At the LC-ωPBE-D3(BJ)/SMD//B3LYP-D4 level, aqueous-phase scission of the silicon–germanium bond in SiH2(GeH3)-GeH3 (a molecular model for SiGe) by the F⁻ ion (2 further explicit waters, etchant at 1 mol/L, associative path) (remark: this method missed its lab check; no saddle was found, so a constrained structure stands in for it; a structure keeps a stray imaginary mode) shows a Gibbs energy of the third transition state relative to the separated reactants (Si-O forms, 25 °C) of 80.8 kJ/mol.
At the DFT (r2SCAN) level, the N_O-N_O complex in bixbyite In2O3 (charge +2, C2 symmetry, atom: the other of the defect's two N, with 1 N and 3 In as neighbours) shows an on-site force constant (stiffest axis, with all other atoms held) of 48.6 eV/Å², an on-site force constant (middle axis, with all other atoms held) of 7.42 eV/Å² and an on-site force constant (softest axis, with all other atoms held) of 4.36 eV/Å².
According to r2SCAN on HSE06 geometries, F on O's site next to a vacancy of Y in cubic Y2O3 (space group Ia-3) (charge -1, spin 1/2, on the Y site with 6 O at a mean 2.28 Å, about C1 symmetry, nucleus: O with 4 Y at 2.26 to 2.32 Å, 2.79 Å from the atom with the most spin) (remark: this charge is never the stable one) has a quadrupole coupling eQVzz/h of ¹⁷O of -1.58 MHz and a net spin on the atom (in its Voronoi cell) of 0.061 electrons.
According to DFT (r2SCAN), N on O's site in amorphous In-Ga oxide (In:Ga = 1:5) (charge 0, with N bonded to Ga at 1.89 Å, Ga at 1.96 Å, Ga at 1.97 Å) (remark: a learned potential made the glass) has a Bader charge of that N of -1.13 e.
According to r2SCAN on r2SCAN+rVV10 geometries, an O atom (bonded to C) of intact adsorbed CO on monoclinic HfO2(001) after fluorination, with 7.6 F atoms/nm² in bridge sites (coverage 0.95 per nm²) (remark: one of several forms of this termination; the surface is metastable, as it has a lower form; less sure, as electrons probably drifted into a level that the hole pulls down) has a Bader charge of O (with the core hole, counting its charge) of -0.62 e and an adsorbate's gain of Bader electrons with the core hole (which overstates the charge transfer) of 0.43.
According to harmonic transition-state theory on rev-vdW-DF2, HCHO(ads) → HCO(ads) + H(ads) on Mo(110) at a PhEt precoverage of 1.7 nm⁻² (1.75 nm² cell, PhEt: ethylbenzene) (remark: this method missed its lab check on clean surfaces' barriers; the search may have missed a lower arrangement of the layer) has a log10 of the forward rate constant in s⁻¹ (200 °C) of 10.1, a log10 of the forward rate constant in s⁻¹ (300 °C) of 10.7, a log10 of the forward rate constant in s⁻¹ (400 °C) of 11.1 and a log10 of the backward rate constant in s⁻¹ (300 °C, per site at unit coverages) of 5.3.
At the r2SCAN+rVV10 level, Ru_3 on TiN(111):NH, with NH in all sites of the next N layer (lowest form found, unreacted with the surface) (remark: this method missed its lab check; a much lower form counts as reacted only by a slightly stretched bond; the intact adatom is only metastable; rests on an intact structure that is metastable against reacting with the surface; an idealized termination) shows a binding energy per atom against isolated adatoms (positive if bound) of 0.25 eV and an energy to detach one atom as an isolated adatom of 1.00 eV.
At the hybrid DFT (HSE06) level, the Sc_Zr-Ta_Zr complex in monoclinic ZrO2 (space group No. 14) (in its lowest form at each charge) (remark: the supercell may bias an open shell's anisotropy; not checked against measurements) shows a lowest principal value of the elastic dipole (positive if it expands the crystal) (charge +1, Fermi level at the valence band top) of -9.7 eV, a middle principal value of the elastic dipole (positive if it expands the crystal) (charge +1, Fermi level at the valence band top) of -4.9 eV and a highest principal value of the elastic dipole (positive if it expands the crystal) (charge +1, Fermi level at the valence band top) of -3.1 eV.
At the r2SCAN+rVV10 level, an O atom (in C11H10Co2O5; bonded to C; one of 5 alike) of the adsorbed product of the step CCTBA → CO* + C11H10Co2O5* (CCTBA dissociates at its Co-C bond) on bare α-Al2O3(0001) (coverage 0.73 per nm²) (remark: the product may have lower forms) shows a bond length O-C of 1.15 Å and a height above the adsorbate-free surface's top heavy atom of 2.8 Å.
According to r2SCAN ΔSCF, the Mg_Ga-O_As complex in cubic GaAs (charge 0, atom: O with 2 Ga at 1.97 Å and 1 Mg at 2.00 Å, part of the defect) (remark: such values missed their lab check; one k-point can split like atoms by about 0.3 eV) has a core-level O 1s binding-energy shift (relative to O on As's site at charge +1) of -0.37 eV, an initial-state part of the O 1s shift (relative to O on As's site at charge +1) of -0.68 eV and a final-state (screening) part of the O 1s shift (relative to O on As's site at charge +1) of 0.31 eV.
At the r2SCAN on HSE06 geometries level, the Be_Al-V_Al complex in 2H-AlN (charge -1, spin 3/2, about Cs symmetry, nucleus: Al with 4 N at 1.87 to 1.89 Å, 5.02 Å from the atom with the most spin) (remark: a state with opposed spins is lower; the ground state is unsure) shows a net spin on the atom (in its Voronoi cell) of 0.002 electrons.
According to DFT (PBEsol), Zn diffusion along the Σ17 (410)[001] symmetric tilt grain boundary in fcc Cu (remark: the same calculation in r2SCAN missed its lab check; may depend on the cell's width) has a migration barrier of the Zn interstitial or interstitialcy (along [1-40]) of 1.27 eV.